DFT results

compound & space group & case & theory & remark & result \\
\hline
a-InGaZnO4 at a low density of 4.75 g/cm³ & - & O atom (neighbours Ga at 1.81 Å (which has 4 O), Zn at 1.98 Å (4 O), In at 2.14 Å (5 O); 3.23 Å from the defect) at an O vacancy holding one H (charge -1; as H on metal; the missing O was bonded to 2 In and 1 Ga; nearest metals Ga at 1.6 Å, In at 2.3 Å, Ga at 3.3 Å, In at 3.6 Å and In at 3.7 Å) & LAK ΔSCF on r²SCAN geometries & not checked against measurements; a learned potential made the glass; metals trap two of the electrons, and in HSE06 such forms are almost never as stable as charge +1; without the cell's charged background, about 0.2 eV higher per unit of positive charge & O 1s BE shift vs. mean O BE of the defect-free film -0.51 eV \\
monoclinic hafnium(IV) oxide & P21/c, no. 14 & silver substitutional on hafnium (AgHf), charge -3, atom: O with 2 Hf at 1.94 to 2.02 Å and 1 Ag at 2.25 Å, 2.3 Å from the defect & HSE06 ΔSCF on r²SCAN geometries & such values missed their lab check & O 1s XPS chemical shift vs. the equivalent site in the defect-free crystal -1.40 eV; O 1s core-level binding energy shift relative to the average over O sites in the perfect crystal -1.66 eV \\
a-In–Ga–Zn–O with cation ratio In:Ga:Zn = 1:1:4 & - & O atom (of a hydroxyl; neighbours Zn at 2.02 Å (which has 4 O), Zn at 2.14 Å (3 O), In at 2.16 Å (5 O); H at 0.984 Å; 0.98 Å from the defect) at interstitial H (charge -1; as a hydroxyl; nearest metals Ga at 2.5 Å, Zn at 2.6 Å, Zn at 2.6 Å, In at 2.6 Å and Zn at 2.7 Å) & HSE06 ΔSCF on r²SCAN geometries & a learned potential made the glass; it may ionize in a larger cell; metals trap two of the electrons, and in HSE06 such forms are almost never as stable as charge +1; without the cell's charged background, about 0.2 eV higher per unit of positive charge & O 1s BE shift vs. mean O BE of the defect-free film 1.20 eV \\
monoclinic zirconium(IV) oxide & P21/c, no. 14 & aluminum substitutional on zirconium (AlZr), charge -1, atom: O with 3 Zr at 2.06 to 2.12 Å, 2.8 Å from the defect & PBEsol ΔSCF on r²SCAN geometries & such values missed their lab check & O 1s XPS chemical shift vs. the equivalent site in the defect-free crystal -0.74 eV; O 1s core-level binding energy shift relative to the average over O sites in the perfect crystal -0.52 eV \\
HfO2 on Ga-terminated GaAs(001) & - & O atom (bonded to 3 Hf at 1.99 to 2.25 Å; 1.5 Å into the amorphous HfO2 from the interface) in a stack & PBEsol ΔSCF on HSE06 geometries & atoms' shifts narrowly missed their lab check; one small model of the interface & EB − ⟨EB⟩ for O 1s (average taken inside the amorphous HfO2) -0.74 eV; initial-state component of the oxygen 1s chemical shift from the mean peak position inside the amorphous HfO2 -0.58 eV; final-state part of the O 1s CLS (vs. a-HfO2 interior mean) -0.16 eV \\
α-cristobalite SiO2(101) with 4.9 single silanols per nm² & - & O atom (in Cl2H2MoNO; bonded to Mo) of the adsorbed product of the step O-MoOCl3* + NH3 → O-MoOCl2(NH2)* + HCl (earlier: MoOCl4 binds at O-H and loses Cl as HCl), coverage 0.61 per nm² & r²SCAN ΔSCF on r²SCAN+rVV10 geometries & not checked against measurements; the product may have lower forms & O 1s binding energy minus that of O bonded to Mo in gaseous MoOCl4 -1.06 eV; initial-state contribution to the oxygen 1s chemical shift from oxygen bonded to molybdenum in MoOCl4 vapour -0.53 eV; screening contribution to the O 1s binding energy shift with respect to O bound to Mo in gaseous MoOCl4 -0.53 eV \\
amorphous Al2O3 film with W(110) top and bottom electrodes and 6.2 × 10¹⁴ cm⁻² of extra oxygen & - & O atom (bonded to 1 Al at 1.74 Å and 3 W at 2.03 to 2.41 Å; 1.2 Å outside the electrode's outer plane) in a stack & r²SCAN ΔSCF & atoms' shifts narrowly missed their lab check; one small model of the interface; the stack has a lower, rebuilt form; the shift's zero is unsure by a few tenths of an eV & O 1s CLS vs. mean BE in a-Al2O3 at 3–5.5 Å from the metal -0.64 eV \\
monoclinic gallium sesquioxide & - & tin–vacancy complex (SnGa–VO), charge +1, on the O site with 3 Ga at 1.84 to 1.94 Å and the Ga site with 4 O at 1.84 to 1.87 Å, atom: O with 2 Ga at 1.84 to 1.94 Å and 1 Sn at 2.05 Å, 2.0 Å from the defect & HSE06 ΔSCF on r²SCAN geometries & such values missed their lab check & O 1s XPS chemical shift vs. the equivalent site in the defect-free crystal -0.08 eV; O 1s core-level binding energy shift relative to the average over O sites in the perfect crystal 0.05 eV \\
ZrO2/SiO2 (IL)/Si(001) & - & mean line of the regular O atoms inside the amorphous SiO2 on the channel's lower face in a stack & r²SCAN ΔSCF on HSE06 geometries & one small model of the interface; includes this model's interface dipole & O 1s core-level shift (CLS) from the average BE inside the amorphous SiO2 covering the channel's upper face 0.03 eV \\
amorphous indium gallium oxide with an atomic In:Ga ratio of 3:1 & - & O atom (of those within 4 Å) whose 1s level changes most at interstitial H (charge -1) & r²SCAN ΔSCF & not checked against measurements; a learned potential made the glass; without the cell's charged background, about 0.2 eV higher per unit of positive charge; some sites aren't minima in HSE06; some sites include a lasting rearrangement of the glass; most sites probably have a lower form & mean O 1s core-level binding-energy shift over 16 sites (relative to the O mean in the defect-free film) -0.38 eV; O 1s core-level binding energy shift relative to the O average in the defect-free film (minimum over 16 sites) -0.98 eV; O 1s core-level binding energy shift relative to the O average in the defect-free film (maximum over 16 sites) 0.34 eV; ΔEB(O 1s) averaged over the 5 sites with a first coordination shell of 2 In and 1 Ga, measured from the mean O value in the film without defects -0.33 eV; O 1s BE shift vs. the defect-free film's O mean (average of the 3 sites with 3 In as bonded neighbors) -0.79 eV; O 1s BE shift vs. the defect-free film's O mean (average of the 4 sites with 4 In as bonded neighbors) -0.56 eV \\
amorphous In-Ga-Zn oxide (In:Ga:Zn = 5:1:3) & - & O atom (neighbours Ga at 1.84 Å (which has 4 O), Zn at 1.94 Å (4 O), In at 2.08 Å (5 O); 3.46 Å from the defect) at an O vacancy (charge +2; the missing O was bonded to 3 In and 1 Zn; nearest metals Zn at 2.1 Å, In at 2.5 Å, In at 2.8 Å, In at 2.9 Å and Zn at 3.2 Å) & HSE06 ΔSCF on r²SCAN geometries & not checked against measurements; a learned potential made the glass; includes a lasting rearrangement of the glass; without the cell's charged background, about 0.2 eV higher per unit of positive charge & O 1s BE shift vs. mean O BE of the defect-free film 0.63 eV \\
amorphous gallium zinc oxide with an atomic Ga:Zn ratio of 1:2 & - & hydroxyl's O at interstitial H (charge -1; with two electrons trapped on metals) & HSE06 ΔSCF on r²SCAN geometries & a learned potential made the glass; without the cell's charged background, about 0.2 eV higher per unit of positive charge; some sites may ionize in a larger cell; some sites include a lasting rearrangement of the glass; most sites are probably less stable than at charge +1 & mean O 1s core-level binding-energy shift over 8 sites (relative to the O mean in the defect-free film) 0.79 eV; O 1s core-level binding energy shift relative to the O average in the defect-free film (minimum over 8 sites) -0.01 eV; O 1s core-level binding energy shift relative to the O average in the defect-free film (maximum over 8 sites) 1.59 eV \\